DD-PBE0 on HSE06 geometries predicts that a Li–N defect pair (LiMg–NO) in rock salt magnesium oxide (charge +1, spin 1/2, about C1 symmetry, nucleus: Mg with 5 O at 2.04 to 2.12 Å and 1 N at 2.32 Å, 2.32 Å from the atom with the most spin, mean of 2 alike) (remark: this charge is never the stable one) has a ²⁵Mg NQCC of 6.56 MHz and a ∫(ρ↑ − ρ↓) dV over the atom's Voronoi cell of 0.026 electrons.